First-principles data

prereaction complex for SiCl₃(CH₂CH₂CH₃)(g) + Si(O)(OSiH₃)₃(g) → SiCl₃(CH₂CH₂CH₂)(g) + Si(OH)(OSiH₃)₃(g), doublet; second reactant: a molecular model of a non-bridging oxygen, which is an Si-O radical; surface modeled: silica by ωB97X-D3(BJ) -> S_rel (298 K, 1 bar, separated reactants as zero) -206.2 J/(mol K), Hirshfeld partial charge summed over the first reactant's atoms 0.11 e, total spin population on the atoms of the first reactant 0.04
gas-phase dissociative ionization e⁻ + MoCl(OEt) → Mo(OEt)⁺ + Cl + 2 e⁻ by B2GP-PLYP-D3(BJ)//ωB97X-D3(BJ) (remark: not checked against measurements) -> thermochemical reaction threshold ΔE(0 K) 11.30 eV